Simulation summary

Cu2HgSnTe4 (#39)
functional: LDA
remark: doubtful: it includes the strain energy of another functional's geometry
E_f: -0.1 eV atom⁻¹

RhNi3Pd2 (#123)
functional: MACE-MPA-0 (machine-learned potential)
E_f: 0.0 eV atom⁻¹

Rb4HfTe4 (#121)
functional: MS-PBEl
remark: doubtful: it includes the strain energy of another functional's geometry
E_f: -1.0 eV atom⁻¹

Mg2Pb3S4Se (#44)
functional: HSE06
E_f: -0.8 eV atom⁻¹

Ti2WMoSe8 (Cm)
functional: r²SCAN
remark: doubtful: it includes the strain energy of another functional's geometry
E_f: -0.8 eV atom⁻¹

Au2ClF3 (P-1)
functional: mBEEF
remark: doubtful: it includes the strain energy of another functional's geometry
E_f: -0.8 eV atom⁻¹

BAlPSb (#42)
functional: HSE06
remark: doubtful: it includes the strain energy of another functional's geometry
E_f: 0.0 eV atom⁻¹

In2SnTe (#31)
functional: r²SCAN
E_f: -0.2 eV atom⁻¹

Sc4PdCu2Ga (#166)
functional: PET-OMAD-S (machine-learned potential)
E_f: -0.5 eV atom⁻¹

ZnWO4 (#5)
functional: HSE06
E_f: -1.8 eV atom⁻¹
observed: ZnWO4 (P2/c): formation enthalpy -293 kcal/mol (298 K)

Ge2H12Ga2N2 (#14)
functional: LDA
remark: doubtful: it includes the strain energy of another functional's geometry
E_f: -0.2 eV atom⁻¹

Hf2PtS6 (R-3)
functional: r2SCAN+D3(BJ)
E_f: -1.4 eV atom⁻¹

Yb4Bi2O (#139)
functional: GGA-PBEsol
E_f: -1.8 eV atom⁻¹

Mo3As (#223)
functional: rSCAN
remark: doubtful: it includes the strain energy of another functional's geometry
E_f: 0.0 eV atom⁻¹

C10H6Se2 (#2)
functional: LDA
remark: doubtful: it includes the strain energy of another functional's geometry
E_f: 0.2 eV atom⁻¹

RhC6N6H3 (#162)
functional: HSE06
E_f: 0.2 eV atom⁻¹

Y3O2 (#166)
functional: LDA
remark: doubtful: it includes the strain energy of another functional's geometry
E_f: -2.6 eV atom⁻¹

Pt3NiTe8 (#166)
functional: r2SCAN+D3(BJ)
E_f: -0.4 eV atom⁻¹

CsReF6 (#166)
functional: GGA-PBEsol
E_f: -2.4 eV atom⁻¹

MoPd3Si5 (#156)
functional: OFR2
remark: doubtful: it includes the strain energy of another functional's geometry
E_f: -0.1 eV atom⁻¹

Hf4CO2N (P4/mmm)
functional: MACE-MPA-0 (machine-learned potential)
E_f: -1.9 eV atom⁻¹

InGa2B2P5 (R3m)
functional: r²SCAN
E_f: -0.1 eV atom⁻¹

Co3PtGe4 (#12)
functional: r2SCAN+rVV10
E_f: -0.1 eV atom⁻¹

Sr2CuInO3S (#129)
functional: GGA-PBEsol
E_f: -1.9 eV atom⁻¹